{"compound": "free-standing (0001) film of 10 cation layers cut from layered hexagonal (P63/mmc) GaN", "system": "indexed on a 3.3 × 3.3 × 4.7 Å cell, bare", "method": "one-shot HSE06 on r2SCAN+rVV10 orbitals and geometries", "remark": "not checked against measurements", "E_surf (mean of both faces) [J m⁻²]": 0.32, "energy relative to bulk wurtzite (P63mc) [meV per cation]": 532.6, "energy of the crystal that it was cut from relative to the bulk wurtzite (P63mc) phase [meV per cation]": 494.8}
{"compound": "W substituting for Ta in amorphous Ta40W35Si25", "system": "mean over sites", "method": "DFT-r2SCAN", "remark": "not checked against measurements; a learned potential made the glass; only 2 sites gave a value", "substitutional defect formation energy (bulk W and bulk Ta reservoirs) [eV]": 0.60}
{"compound": "a-InGaZnO4 (cooling rate 270 K/ps)", "system": "O atom (bonded to 1 In, 2 Ga and 1 Zn; to 1 In and 2 Ga without the defect; 2.51 Å from the defect) at interstitial H (charge -1; as H on metal; nearest metals Ga at 1.6 Å, Ga at 2.2 Å, In at 2.2 Å, Ga at 2.8 Å and Zn at 3.0 Å)", "method": "HSE06 on r2SCAN geometries", "remark": "such values missed their lab check; a learned potential made the glass; usually not the lowest form at this charge", "¹⁷O quadrupolar coupling constant C_Q [MHz]": -2.43}
{"compound": "intermediate of the gas-phase ligand exchange TiBr4 + Al(N(CH3)2)3 → Ti(N(CH3)2)Br3 + Al(N(CH3)2)2Br", "system": "singlet, with both the old and the new bonds", "method": "ωB97X-D3(BJ)", "entropy minus the summed entropies of the isolated reactants, all at 1 bar and 298 K [J/(mol K)]": -186.2, "Hirshfeld charge of the first reactant fragment [e]": -0.06}
{"compound": "zinc-blende Ge0.5Si0.5", "system": "Be replacing Ge, ordered model, charge -2, no free-carrier scattering", "method": "HSE06 (partly with r2SCAN force constants) + T-matrix and Boltzmann transport", "remark": "the same calculation in r2SCAN missed its lab check on dopants that give free carriers; from a small supercell, whose images affect the defect strongly; the real, disordered material conducts heat much less well", "defect density threshold for 10% suppression of κph at T = 300 K [cm⁻³]": 1.4e+19, "defect density threshold for 50% suppression of κph at T = 300 K [cm⁻³]": 1.8e+20}
{"compound": "Si adatom on Rh-terminated Pnma Rh2Si(100)", "system": "ideal cut, lowest-energy termination", "method": "DFT-PBEsol", "remark": "the same calculation in r2SCAN missed its lab check on pure metals' adatoms", "Em (∥ [010]) [eV]": 1.17, "effective diffusion barrier along [010], formation energy plus migration barrier, stoichiometric crystal at 300 °C [eV]": 2.46, "diffusion barrier Em perpendicular to [010] [eV]": 1.43, "Ea of diffusion ⊥ [010], formation energy included, stoichiometric crystal at 300 °C [eV]": 2.72}
{"compound": "hydroxyl-covered monoclinic HfO2(-111) with OH densities of 2.3 nm⁻² (terminal) and 2.3 nm⁻² (bridging)", "system": "C atom (in C5MoO5; bonded to O and Mo; C-O 1.14 Å, C-Mo 2.08 Å; one of 4 alike) of the adsorbed product of the step Mo(CO)6 → Mo(CO)5* + CO, coverage 0.76 per nm²", "method": "PBEsol ΔSCF on r2SCAN+rVV10 geometries", "remark": "its lab check passed, but had no case like this; the product may have lower forms", "EB(C 1s) (adsorbate-free surface E_vac = 0, calibrated to one experimental line) [eV]": 292.12}
{"compound": "methylated amorphous SiO2 with 2.8 Si-CH3/nm² and 1.4 OH/nm² (model of SiOCH)", "system": "3-hexyne adsorbed, 1.45 nm² cell", "method": "transition-state theory on optB88-vdW//r2SCAN+rVV10", "remark": "not checked against measurements; one patch of a glass that a learned potential made; the slab may have a lower form", "Arrhenius activation energy for molecular desorption (250 °C) [eV]": 0.83, "log10 k_des (k_des in s⁻¹) for desorption of the intact molecule at 150 °C": 6.7, "log10 k_des (k_des in s⁻¹) for desorption of the intact molecule at 250 °C": 8.6, "log10 k_des (k_des in s⁻¹) for desorption of the intact molecule at 350 °C": 9.9, "log10 k_des (k_des in s⁻¹) for desorption of the intact molecule at 450 °C": 10.8}
{"compound": "amorphous indium gallium zinc oxide with an atomic ratio of In:Ga:Zn = 1:2:1", "system": "In atom (bonded to 6 O; 3.66 Å from the defect) at an O vacancy (charge 0; the missing O was bonded to 1 Ga and 3 Zn; nearest metals Zn at 1.5 Å, Zn at 1.6 Å, Zn at 1.6 Å, Ga at 2.7 Å and In at 3.5 Å)", "method": "HSE06 on r2SCAN geometries", "remark": "such values missed their lab check, which had only other elements; a learned potential made the glass", "indium-115 quadrupolar coupling C_Q [MHz]": -214}
{"compound": "I2 adsorbate on the clean (111) surface of copper", "system": "coverage 1.14 per nm², reacted: split into 2 × I (on Cu), 1 I-I bond opened", "method": "rev-vdW-DF2", "remark": "the same calculation in r2SCAN+rVV10 missed its lab check", "adsorption energy with surface reaction, referenced to the gas-phase molecule (exothermic negative) [eV]": -3.50}
{"compound": "tetragonal SrTiO3", "space_group": "I4/mcm, #140", "system": "Sr vacancy defect, charge -1, spin 1/2, about C1 symmetry, nucleus: O with 2 Ti at 1.88 to 2.07 Å and 2 Sr at 2.65 to 2.71 Å, 2.74 Å from the atom with the most spin, mean of 2 alike", "method": "DFT-HSE06", "remark": "this charge is never the stable one; some of the distortion may be the host's own", "isotropic part of the ¹⁷O hyperfine tensor [MHz]": -4.08, "¹⁷O anisotropic hfi parameter (A∥ − a)/2 [MHz]": -5.03, "atomic spin population (Voronoi partitioning) [electrons]": 0.028, "PAW-sphere s spin population of the atom [electrons]": 0.001, "atomic p spin population ρp (PAW sphere) [electrons]": 0.026}
{"compound": "Br adatom on clean TiN(100)", "system": "coverage 0.86 per nm²", "method": "r2SCAN+rVV10", "adsorbate net charge from Bader analysis [e]": -0.70, "adsorption-induced work function change [eV]": 1.05, "size of the Hirshfeld-partitioned spin moment on the adsorbed species [Bohr magnetons]": 0.00}
{"compound": "hydrogen interstitial defect in amorphous In-Ga-Zn oxide of metal composition In:Ga:Zn = 1:1:4", "system": "charge -1, with H bonded to Zn at 1.65 Å, In at 2.04 Å, and 2.54 Å from the nearest O", "method": "DFT-r2SCAN", "remark": "a learned potential made the glass; this method's wavenumbers just missed their lab check", "top harmonic frequency among the H vibrations [1/cm]": 1435, "q_Bader(H) [e]": -0.45}
{"compound": "antiparallel bilayer of boron phosphide on MoS2 sliding from AbA Ba to AbA Cb stacking", "system": "sites lettered from the bottom, anions in capitals, strained to a common lattice", "method": "DFT (LDA)", "remark": "not checked against measurements; the LDA lacks long-range dispersion", "interlayer binding energy (in AbA Cb stacking) [meV/Å²]": 13.96}
{"compound": "perovskite PrScO3", "system": "stress-free, space group Pnma, pseudocubic axes a ≤ b ≤ c, single domain at 0 K and fixed strain", "method": "DFT (LDA)", "static dielectric constant along a": 23.6, "static relative permittivity along the b axis": 24.0, "c-axis static κ": 24.0}
{"compound": "β-Si3N4(0001) with 6.0 NH2 and 6.0 NH per nm²", "system": "C atom (bonded to 3 H and C; one of 4 alike) of intact adsorbed Hf(OEt)4, coverage 0.67 per nm²", "method": "r2SCAN ΔSCF on r2SCAN+rVV10 geometries", "remark": "its lab check passed, but had no case like this", "EB(C 1s) (adsorbate-free surface E_vac = 0, calibrated to one experimental line) [eV]": 289.19}
{"compound": "the gas-phase dissociative electron attachment e⁻ + MoClBr4 → MoClBr3⁻ + Br", "method": "B2GP-PLYP-D3(BJ)//ωB97X-D3(BJ)", "remark": "not checked against measurements", "thermochemical reaction threshold ΔE(0 K) [eV]": -1.14}
{"compound": "the gas-phase reaction RhCp(CO)(CNMe) → RhCp(CO) + CNMe", "system": "CNMe: methyl isocyanide", "method": "r2SCAN-D4//PBE0-D3(BJ)", "remark": "not checked against measurements; the program warned about an electronic state; a ground state's spin is unsure", "bond strength as the dissociation enthalpy at T = 298 K [kJ/mol]": 248.3}
{"compound": "bare Si(111)-(2×2) surface with adatoms", "system": "reaction SiH3CH3(g) → SiH2CH3* + H* (dissociative adsorption; SiH2CH3 goes to the Si rest atom and H to the Si adatom) at an adatom and the nearest rest atom (bare Si and bare Si), 1.54 nm² cell", "method": "transition-state theory on r2SCAN+rVV10", "remark": "this method missed its lab check on barriers", "log10 of the rate constant in s⁻¹ from the adsorbed state at 800 °C": 8.3}
{"compound": "fragmentation of ZnI into zinc and iodine atoms in the vapor phase", "method": "CCSD(T)//ωB97X-D3(BJ)", "remark": "not checked against measurements", "bond dissociation energy at 0 K [eV]": 1.01}
{"compound": "adlayer of dmap on Al-terminated θ-CuAl2(001)", "system": "1.83 nm² cell, dmap: 1-dimethylamino-2-propoxide", "method": "RPBE//rev-vdW-DF2", "remark": "not checked against measurements", "adsorbate formation energy, averaged over the adlayer at 0.5/nm², with respect to CH4(g), H2O(g), NH3(g) and H2(g) [eV]": 4.50, "adsorbate formation energy, averaged over the adlayer at 1.1/nm², with respect to CH4(g), H2O(g), NH3(g) and H2(g) [eV]": 4.61, "adsorbate formation energy, averaged over the adlayer at 1.6/nm², with respect to CH4(g), H2O(g), NH3(g) and H2(g) [eV]": 4.84, "adsorbate formation energy, averaged over the adlayer at 2.2/nm², with respect to CH4(g), H2O(g), NH3(g) and H2(g) [eV]": 4.95, "adsorbate formation energy, averaged over the adlayer at 2.7/nm², with respect to CH4(g), H2O(g), NH3(g) and H2(g) [eV]": 5.11, "adsorbate formation energy, averaged over the adlayer at 3.8/nm², with respect to CH4(g), H2O(g), NH3(g) and H2(g) [eV]": 5.54}
{"compound": "Pca2₁ HfO2 with Si on 3.12% and Ti on 3.12% of the cation sites", "system": "stress-free, one quasi-random Hf30SiTiO64 cell, single domain, axis 1 the long one and 3 along the polarization as counted from fluorite", "method": "DFT-PBEsol", "remark": "not checked against measurements", "d33 [pm/V]": -2.2, "d31 [pm/V]": -7.8, "d32 [pm/V]": -2.1, "d15 [pm/V]": -9.3, "d24 [pm/V]": 12.1, "thin-film piezoelectric coefficient d33,f along c, substrate-clamped [pm/V]": -4.53}
{"compound": "AlH3F/Rh(111)", "method": "r2SCAN+rVV10//rev-vdW-DF2", "remark": "the same calculation in rev-vdW-DF2 missed its lab check; the slab's lower magnetic state isn't used", "formation energy (reference species: Al(s), HF(g), H2(g)) [eV]": -5.04}
{"compound": "CHF3 on 4H-SiC(0001) terminated by one H atom per surface Si atom", "system": "coverage 1.02 per nm², intact", "method": "r2SCAN+rVV10", "shortest nonbonded H···H distance between adsorbate and surface [Å]": 2.54, "largest change in C-F bond length on adsorption [Å]": -0.002, "largest change in C-H bond length on adsorption [Å]": 0.001}
{"compound": "gas-phase dissociative ionization e⁻ + NHSiMe3 → (CH3)3SiN + H⁺ + 2 e⁻", "system": "parent molecule: trimethylsilylaminyl radical", "method": "CCSD(T)//ωB97X-D3(BJ)", "remark": "not checked against measurements", "thermochemical reaction threshold ΔE(0 K) [eV]": 17.68}
{"compound": "Ge-doped wurtzite GaN with Ge on 12.5% of cation sites and charge-compensating vacancies on 4.17% of cation sites", "system": "stress-free, one quasi-random Ga40Ge6N48 cell", "method": "DFT (LDA)", "remark": "not checked against measurements", "√(C33^D/ρ) [km/s]": 7.88}
{"compound": "tetragonal rutile SnO2", "system": "N–Ta defect pair (N_O–Ta_Sn), charge 0", "method": "DFT-r2SCAN", "remark": "such values missed their lab check, which had only other elements", "initial-state Sn 3d core-level binding energy shift relative to the pristine crystal for an atom 2.5 Å from the defect center [eV]": 0.01, "initial-state Sn 3d core-level binding energy shift relative to the pristine crystal for an atom 2.8 Å from the defect center [eV]": -0.19, "initial-state Sn 3d core-level binding energy shift relative to the pristine crystal for an atom 4.1 Å from the defect center [eV]": 0.09}
{"compound": "ethylcyclopentadienyl on the Mo(110) surface", "system": "1.75 nm² cell", "method": "r2SCAN+rVV10//rev-vdW-DF2", "remark": "not checked against measurements", "adsorbate formation energy averaged over the layer, 4.0 nm⁻², with chemical potentials set by CH4(g) and H2(g) [eV]": 6.24}
{"compound": "gas-phase reaction Y(OMe)3 → YH(OMe)2 + HCHO", "method": "r2SCAN-D4//PBE0-D3(BJ)", "remark": "not checked against measurements", "298 K reaction enthalpy [kJ/mol]": 274.6}
{"compound": "cubic GaP", "system": "O–Si defect pair (O_P–Si_Ga), in its lowest form at each charge", "method": "DFT-r2SCAN", "remark": "the pair may not be bound; not checked against measurements", "lowest principal elastic dipole moment at charge +2 and EF = Ev (positive sign: defect expands the lattice) [eV]": -7.7, "intermediate principal component of the defect elastic dipole in charge state +2, Fermi energy at the valence-band maximum, positive for a defect that expands the host [eV]": 1.4, "largest principal value of the elastic dipole tensor in charge state +2 with the Fermi level at the VBM (positive for lattice expansion) [eV]": 2.0}
{"compound": "gas-phase dissociation Ge(OH)(OiPr) → Ge(OH) + OiPr", "method": "PBE0-D3(BJ)//ωB97X-D3(BJ)", "remark": "not checked against measurements", "bond dissociation energy at 0 K [eV]": 3.89}
{"compound": "single gas-phase pair of neutral Be and Ge atoms", "system": "lowest electronic state found, positive if the Ge end is positive", "method": "scalar-relativistic r2SCAN", "μ(R = 1.4 Å) [D]": -1.23, "μ(R = 1.5 Å) [D]": -1.53, "μ(R = 1.6 Å) [D]": -1.67, "μ(R = 1.8 Å) [D]": -1.82, "μ(R = 2 Å) [D]": -1.52}